Simulation summary

HSE06@PBE gives ordered ZnS0.5Te0.5 (R3m) ((0001) in-plane biaxial strain of +0.75%) a calculated Eg^dir of 1.135 eV.